Computed values

compound  space group  method  size of the longitudinal piezoelectric coefficient d along c [pC/N]
HBO$_{2}$  Pna2$_{1}$, No. 33  r²SCAN, for one domain at 0 K  19.2
Fe(IO$_{3}$)$_{3}$  P6$_{3}$, No. 173  PBEsol+U, for one domain at 0 K  43.5
CsBeB$_{3}$O$_{6}$  Pna2$_{1}$, No. 33  r²SCAN, for one domain at 0 K  9.9
ZnHfN$_{2}$  Pmc2$_{1}$, No. 26  PBEsol, for one domain at 0 K  29.4
Na$_{3}$PO$_{4}$  Pmn2$_{1}$, No. 31  r²SCAN, for one domain at 0 K  12.8
BaZnSiS$_{4}$  Ama2, No. 40  r²SCAN+rVV10, for one domain at 0 K  0.5
BaGa$_{2}$O$_{4}$  P2$_{1}$, No. 4  r²SCAN, for one domain at 0 K  0.0
K$_{2}$MgTe$_{2}$  Cmc2$_{1}$, No. 36  r²SCAN+rVV10, for one domain at 0 K  16.9
rhombohedral BiFeO$_{3}$  -  r²SCAN+U+rVV10, for one domain at 0 K  14.9
Gd$_{2}$WO$_{6}$  P2$_{1}$2$_{1}$2$_{1}$, No. 19  r²SCAN, for one domain at 0 K  0.0
NaZnAlS$_{3}$  Cc, No. 9  r²SCAN, for one domain at 0 K  10.1
LiCl  P63mc  r²SCAN, for one domain at 0 K  18.3
LiCaAsO4  P31c  r²SCAN, for one domain at 0 K  2.6
Ba2MoO5  P212121  r²SCAN, for one domain at 0 K  0.0
Al2CTe  Pna21  r²SCAN, for one domain at 0 K  0.1